At the HSE06-D3(BJ)//r²SCAN+rVV10 level, the ligand transfer F* + SnCl2 → Cl* + SnFCl, which hands Cl to a top Si atom (originally bonded to 3 O and 1 F) on α-cristobalite SiO2(101) with 4.9 F per nm² (1.63 nm² cell) (remark: r2SCAN+rVV10 missed its lab check on barriers; a lower path may exist) shows an intrinsic barrier from the adsorbed state of 1.28 eV, an E<sub>TS</sub> relative to the separated reactants of 0.69 eV, a reverse activation energy from the adsorbed products of 0.52 eV and a max_(i<j) (E<sub>j</sub> − E<sub>i</sub>) along the reaction path, including desorption of 1.35 eV.